{"compound": "Au3ZnSn3", "space_group": "No. 148", "method": "PET-OMAD-S (machine-learned potential)", "elastic stiffness coefficient c44 [GPa]": 11.42, "Hill-averaged Poisson ratio": 0.416, "polycrystalline longitudinal elastic wave velocity vl [km/s]": 2.531, "S-wave velocity of the polycrystalline material [km/s]": 0.962, "Debye temperature (elastic) [K]": 115.8}